- CaY₂Ge₄O₁₂(110) slab (space group Cmme): DFT (r2SCAN) (remark: may be polar) surface energy σ 1.42 J/m^2
- Mn3Se2S4 (space group P3m1): DFT (r2SCAN) V/N 20.4 Å³/atom